| Crystal | Symmetry | Functional | Mean atomic volume [Å^3/atom] |
|---|---|---|---|
| Hg4Te3Se | P-43m | DFT (LDA) | 32.2 |